* palmierite-type Ba3V2O8, (10-11) surface: DFT (r2SCAN) surface energy 0.66 J/m²
* trigonal Mg3Pd2Te7 (P-3m1): r2SCAN+rVV10 formation energy -0.57 eV per atom
* monoclinic Bi12Te17 (C2/m), no spin: r2SCAN+rVV10 volume 42.8 Å³ per atom
* Ba3Cu2O5 (Immm), (001) surface: DFT (r2SCAN) adsorption energy of H2O on a metal or metalloid ion -1.09 eV, adsorption energy of CO on a metal or metalloid ion -0.30 eV, adsorption energy of CO on a metal or metalloid ion less that of H2O 0.79 eV